Simulation summary

Calculations on 2H-MoS2 (P63/mmc) with Nb on 4.17% of the Mo sites (7.7×10²⁰ cm⁻³) (bulk layered crystal, periodic array of neutral dopants, at the undoped r2SCAN+rVV10 lattice, no spin-orbit coupling) with TASK on r2SCAN+rVV10 geometries (remark: the same calculation in HSE06 missed its lab check) yield an optical effective mass of the holes of 0.847 m_e and a unscreened plasma energy of 1.12 eV.